Computed values

α-cristobalite SiO2(101) with 4.9 single silanols per nm², reaction O-AlEt2* + H2 → O-AlHEt* + C2H6 (co-reactant's ligand exchange; following O-H* + AlEt3 → O-AlEt2* + C2H6; the grafted Al is bonded to one O and one OH of the surface), 1.63 nm² cell by HSE06-D3(BJ)//r²SCAN+rVV10 → calculated E_gap (thin slab, incl. surface states, before reaction) 5.11 eV, top of the slab's occupied states referenced to vacuum before the step -6.53 eV, slab ε_LUMO referenced to the vacuum level (before reaction) -1.42 eV, calculated thin-slab E_g at the TS including surface states 5.41 eV, calculated thin-slab band gap including surface states after the reaction and removal of any gaseous product 5.59 eV, position of the slab's highest filled level on the vacuum scale following the reaction and release of any volatile product -7.06 eV
AlN(10-10) with each topmost Al capped by one OH and each topmost N by one H, etch step *Al + *NH2 + HBr(g) → *Al-Br + NH3(g) (HBr turning NH2 into NH3; once the site has reacted with 1 HBr), 0.93 nm² cell by HSE06-D3(BJ)//r²SCAN+rVV10 (remark: the surface is metastable, as it has a lower form) → calculated electronic gap of the starting thin slab model, counting surface states 5.39 eV, highest occupied orbital energy of the initial slab on the absolute vacuum scale -7.56 eV, position of the slab's lowest empty level prior to reaction, with the vacuum level set to zero -2.17 eV, calculated thin-slab band gap including surface states after the reaction step and removal of any gaseous product 5.17 eV, highest occupied orbital energy ε_HOMO of the slab relative to E_vac (post-step, any volatile product removed) -7.30 eV, bottom of the slab's unoccupied states relative to vacuum at the end of the step, with any evolved gas removed -2.13 eV